Within DFT-PBEsol, substitutional Zr on the Rh site at the 1/2⟨110⟩ edge dislocation in Rh (rhodium metal) (Fm3̄m, No. 225) (b = 1/2⟨110⟩, line direction ⟨112⟩, slip plane (111), defect spacing of 9.3 Å along the line) is found to have a nearest-neighbor distance of Zr in the bulk of 2.7 angstrom and a net charge on the zirconium atom from Löwdin population analysis, in the bulk of 0.13 e.